First-principles data

monoclinic La4N2Te3 in C2/m was studied in r²SCAN+rVV10 (remark: without LO-TO splitting), where its highest-frequency Γ mode without LO–TO splitting equals 552 cm⁻¹.